Calculated properties

rev-vdW-DF2 run on HfZr2VTe8 (space group P3m1) finished: density of states within about 0.4 eV of the Fermi energy = 0.477 states/eV per atom, spin polarization near EF = 35.63 %, maximum local spin moment = 1.458 μB
r²SCAN run on monoclinic HfTaC2 (space group #12), C2/m order finished: density of states within about 0.4 eV of the Fermi energy = 0.244 states/eV per atom, configurational energy (Cm ordering taken as zero) = 3.846 meV/atom